Calculated properties

Compound  Space group  Case  Functional  Remark  Result
Al3 Cu1 Mo1 Nb1  R3m  -  HSE06  -  density of states within about 0.2 eV of the Fermi level 0.250 states/eV per atom
TaNbAsSb  Pmm2  -  vdW-DF3-opt1  -  computed band gap 0.00 eV
Au5 In1  P6̄m2  -  r2SCAN+SOC  -  density of states within about 0.2 eV of the Fermi level 0.291 states/eV per atom
MgMnC2O6  R-3  -1% biaxial strain in the (10-10) plane  PET-OMat-S (machine-learned potential)  -  energy relative to the unstrained cell 1.164 meV/atom; mean in-plane stress, positive in tension -1.849 GPa
Cd1 Hg1 Se3 Zn1  Cc  -  r2SCAN  -  electron effective mass 0.06 electron masses
manganese copper nitride (Mn₃CuN)  P4̄m2  -  PBEsol+DMFT  -  largest lasting moment of a d shell in the paramagnet 2.439 μB; largest instantaneous moment of a d shell 2.955 μB
Ca1 Cu1 P2 Pd1  I4̄m2  -  LDA  -  volume 15.3 Å³ per atom
CoB  Pnma  +3% shear strain between [001] and [010]  MACE-MPA-0 (machine-learned potential)  -  energy relative to the unstrained cell 4.019 meV/atom; shear stress 5.526 GPa
Pb1 V1 Zr1  I4/mmm  -  AM05  -  density of states within about 0.2 eV of the Fermi level 0.699 states/eV per atom
Zr2Zn3Ge  Pmm2  -  N12  -  computed band gap 0.00 eV
As1 Ga3 In1 N3  P3m1  -  RPA@r2SCAN  -  formation energy -0.17 eV per atom
Pb5Se4Te  R-3m  +2% biaxial strain in the (0001) plane, other dimensions held  SevenNet-0 (machine-learned potential)  without LO-TO splitting  highest zone-center phonon 130 cm⁻¹